First-principles data

We ran r2SCAN+U on trigonal CoAlIrO6 in P-31c, #163 and found that its density of states at the Fermi level is 0.14 per eV per atom.
We ran DFT-r2SCAN on orthorhombic Ca2Pd4Zn3 in Cmce, #64 and found that its density of states at the Fermi level is 0.31 per eV per atom.